Calculated properties

compound  system  functional  remark  result
wurtzite Zn0.67Mg0.33O with Zr on 2.08% of the cation sites and compensating vacancies on 2.08% of the cation sites  stress-free, one quasi-random Zn30Mg16ZrO48 cell, uniform polarization reversal through the layered hexagonal structure  r²SCAN  not checked against measurements  switching barrier 33.2 meV per formula unit; energy of the reversed state relative to the start, with the dopants left in place 1.7 meV per formula unit; spontaneous polarization (half the charge switched along c) 71.9 μC/cm²
ferroelectric orthorhombic ZrO<sub>2</sub> (space group Pca21) with 3.12% of the anion sites occupied by S  stress-free, Zr32O62S2 cell, lowest unconstrained path found for polarization reversal in 32 formula units  r²SCAN  not checked against measurements  switching barrier 31.9 meV per formula unit
polar Pca2₁ ZrO<sub>2</sub> with cation-site fractions of 6.25% La and 3.12% Mo  stress-free, one quasi-random Zr29La2MoO64 cell, uniform polarization reversal through the tetragonal structure  r²SCAN  not checked against measurements  switching barrier 19.6 meV per formula unit; energy of the reversed state relative to the start, with the dopants left in place -10.4 meV per formula unit; spontaneous polarization (half the charge switched along c) 45.2 μC/cm²
ferroelectric orthorhombic HfO<sub>2</sub> (space group Pca21) with 3.12% of the anion sites occupied by S  stress-free, Hf32O62S2 cell, uniform polarization reversal with oxygen crossing the cation planes, through Pbcm  r2SCAN+rVV10  not checked against measurements  switching barrier 118.8 meV per formula unit; energy of the reversed state relative to the start, with the dopants left in place 0.1 meV per formula unit; spontaneous polarization (half the charge switched along c) 61.1 μC/cm²
polar Pca2₁ HfO<sub>2</sub> with cation-site fractions of 6.25% Sr and 6.25% W  stress-free, one quasi-random Hf28Sr2W2O64 cell, uniform polarization reversal through the tetragonal structure  PBEsol  not checked against measurements  switching barrier 34.3 meV per formula unit; energy of the reversed state relative to the start, with the dopants left in place -11.8 meV per formula unit; spontaneous polarization (half the charge switched along c) 52.0 μC/cm²
o-ZrO<sub>2</sub> (Pca2_1) anion-codoped with N (3.12% of the anion sites) and H (3.12% of the anion sites)  stress-free, Zr32O60N2H2 cell, uniform polarization reversal with the polar and spacer layers swapping roles  LDA  not checked against measurements  switching barrier 51.6 meV per formula unit; energy of the reversed state relative to the start, with the dopants left in place 39.3 meV per formula unit; spontaneous polarization (half the charge switched along c) 54.3 μC/cm²
polar Pca2₁ Hf<sub>0.5</sub>Zr<sub>0.5</sub>O<sub>2</sub> with cation-site fractions of 6.25% Mg and 6.25% W  stress-free, one quasi-random Hf14Zr14Mg2W2O64 cell, uniform polarization reversal with oxygen crossing the cation planes, through Pbcm  LDA  not checked against measurements  switching barrier 134.2 meV per formula unit; energy of the reversed state relative to the start, with the dopants left in place 1.9 meV per formula unit; spontaneous polarization (half the charge switched along c) 68.1 μC/cm²
polar Pca2₁ HfO<sub>2</sub> with cation-site fractions of 3.12% Ca and 3.12% Mo  stress-free, one quasi-random Hf30CaMoO64 cell, uniform polarization reversal with oxygen crossing the cation planes, through Pbcm  HSE06 on r2SCAN+rVV10 geometries  not checked against measurements  switching barrier 187.6 meV per formula unit
wurtzite AlN with Mg on 25% of the cation sites and V on 12.5% of the cation sites  stress-free, one quasi-random Al30Mg12V6N48 cell, uniform polarization reversal through the layered hexagonal structure  LDA  not checked against measurements  switching barrier 52.6 meV per formula unit; energy of the reversed state relative to the start, with the dopants left in place -1.1 meV per formula unit; spontaneous polarization (half the charge switched along c) 128.1 μC/cm²
wurtzite GaN co-doped with Mg (16.7% of cation sites) and Hf (16.7% of cation sites)  (0001) film at -2% biaxial strain, one quasi-random Ga32Mg8Hf8N48 cell, lowest unconstrained path found for polarization reversal in 48 formula units  r2SCAN+rVV10  not checked against measurements  switching barrier 87.4 meV per formula unit
polar orthorhombic (Pca21) ZrO2 with Zn on 6.25% of the cation sites and W on 6.25% of the cation sites  stress-free, one quasi-random Zr28Zn2W2O64 cell, uniform polarization reversal with oxygen crossing the cation planes, through Pbcm  LDA  not checked against measurements  switching barrier 115.4 meV per formula unit; energy of the reversed state relative to the start, with the dopants left in place 2.2 meV per formula unit; spontaneous polarization (half the charge switched along c) 68.2 μC/cm²
polar Pca2₁ HfO<sub>2</sub> with cation-site fractions of 9.38% Sc and 9.38% V  stress-free, one quasi-random Hf26Sc3V3O64 cell, uniform polarization reversal through the tetragonal structure  LDA  not checked against measurements; the tetragonal structure is distorted  switching barrier 53.9 meV per formula unit; energy of the reversed state relative to the start, with the dopants left in place 4.4 meV per formula unit; spontaneous polarization (half the charge switched along c) 49.4 μC/cm²
polar Pca2₁ HfO<sub>2</sub> with cation-site fractions of 6.25% Sr and 12.5% Nb  stress-free, one quasi-random Hf26Nb4Sr2O64 cell, uniform polarization reversal through the tetragonal structure  HSE06 on r2SCAN+rVV10 geometries  not checked against measurements; the tetragonal structure is distorted  switching barrier 42.9 meV per formula unit
polar Pca2₁ HfO<sub>2</sub> with cation-site fractions of 3.12% Al and 3.12% P  stress-free, one quasi-random Hf30AlPO64 cell, uniform polarization reversal with the polar and spacer layers swapping roles  HSE06 on r2SCAN+rVV10 geometries  not checked against measurements; a more distorted form of the stress-free polar phase is lower; may be too low, as this method's own top may lie elsewhere; another path to the same state is lower  switching barrier 14.0 meV per formula unit
polar orthorhombic (Pca21) HfO2 with Ba on 6.25% of the cation sites and compensating vacancies on 3.12% of the O sites  (001) film at -2% biaxial strain, one quasi-random Hf30Ba2O62 cell, uniform polarization reversal with oxygen crossing the cation planes, through Pbcm  HSE06 on r2SCAN+rVV10 geometries  not checked against measurements  switching barrier 139.2 meV per formula unit
wurtzite GaN with Zn on 8.33% of the cation sites and Zr on 8.33% of the cation sites  (0001) film at -2% biaxial strain, one quasi-random Ga40Zn4Zr4N48 cell, uniform polarization reversal through the layered hexagonal structure  LDA  not checked against measurements  switching barrier 552.1 meV per formula unit; energy of the reversed state relative to the start, with the dopants left in place 2.0 meV per formula unit; spontaneous polarization (half the charge switched along c) 138.9 μC/cm²
wurtzite AlN with Mg on 12.5% of the cation sites and Zr on 12.5% of the cation sites, with the dopants filling adjacent basal planes in turn  stress-free, Al36Mg6Zr6N48 cell, uniform polarization reversal through the layered hexagonal structure  LDA  not checked against measurements  switching barrier 143.4 meV per formula unit; energy of the reversed state relative to the start, with the dopants left in place 0.0 meV per formula unit; spontaneous polarization (half the charge switched along c) 127.6 μC/cm²
wurtzite GaN co-doped with Zn (16.7% of cation sites) and Hf (16.7% of cation sites)  (0001) film at -2% biaxial strain, one quasi-random Ga32Zn8Hf8N48 cell, uniform polarization reversal through the layered hexagonal structure  r2SCAN+rVV10  not checked against measurements  switching barrier 474.9 meV per formula unit; energy of the reversed state relative to the start, with the dopants left in place -3.8 meV per formula unit; spontaneous polarization (half the charge switched along c) 132.8 μC/cm²
polar Pca2₁ Hf<sub>0.5</sub>Zr<sub>0.5</sub>O<sub>2</sub> with cation-site fractions of 6.25% Al and 3.12% W  stress-free, one quasi-random Zr15Hf14Al2WO64 cell, uniform polarization reversal with oxygen crossing the cation planes, through Pbcm  r²SCAN  not checked against measurements  switching barrier 161.2 meV per formula unit; energy of the reversed state relative to the start, with the dopants left in place 6.0 meV per formula unit; spontaneous polarization (half the charge switched along c) 81.9 μC/cm²
wurtzite AlN with Zn on 16.7% of the cation sites and Si on 16.7% of the cation sites  (0001) film at -3% biaxial strain, one quasi-random Al32Zn8Si8N48 cell, lowest unconstrained path found for polarization reversal in 48 formula units  HSE06 on r2SCAN+rVV10 geometries  not checked against measurements  switching barrier 94.0 meV per formula unit
polar orthorhombic (Pca21) HfO2 with La on 6.25% of the cation sites and compensating vacancies on 1.56% of the O sites  (001) film at -3% biaxial strain, one quasi-random Hf30La2O63 cell, uniform polarization reversal with oxygen crossing the cation planes, through Pbcm  r²SCAN  not checked against measurements  switching barrier 126.5 meV per formula unit; energy of the reversed state relative to the start, with the dopants left in place 6.2 meV per formula unit; spontaneous polarization (half the charge switched along c) 64.7 μC/cm²
Ag-substituted polar orthorhombic Hf<sub>0.5</sub>Zr<sub>0.5</sub>O<sub>2</sub> with Ag on 6.25% of cation sites and 4.69% of the O sites vacant to compensate it  stress-free, one quasi-random Hf15Zr15Ag2O61 cell, uniform polarization reversal through the tetragonal structure  PBEsol  not checked against measurements; the tetragonal structure is distorted  switching barrier 18.3 meV per formula unit; energy of the reversed state relative to the start, with the dopants left in place 13.3 meV per formula unit; spontaneous polarization (half the charge switched along c) 37.9 μC/cm²
polar Pca2₁ HfO<sub>2</sub> with cation-site fractions of 3.12% Mg and 6.25% Ta  stress-free, one quasi-random Hf29Ta2MgO64 cell, uniform polarization reversal through the tetragonal structure  r²SCAN  not checked against measurements  switching barrier 79.0 meV per formula unit; energy of the reversed state relative to the start, with the dopants left in place -1.6 meV per formula unit; spontaneous polarization (half the charge switched along c) 51.8 μC/cm²
Sn-alloyed polar Pca2₁ Hf<sub>0.5</sub>Zr<sub>0.5</sub>O<sub>2</sub> with Sn on 6.25% of cation sites  (111) film at +2% biaxial strain, one quasi-random Hf15Zr15Sn2O64 cell, uniform polarization reversal with oxygen crossing the cation planes, through Pbcm  r2SCAN+rVV10  not checked against measurements  switching barrier 171.0 meV per formula unit; energy of the reversed state relative to the start, with the dopants left in place 4.6 meV per formula unit; spontaneous polarization (half the charge switched along c) 74.0 μC/cm²; spontaneous polarization (normal to the film) 42.3 μC/cm²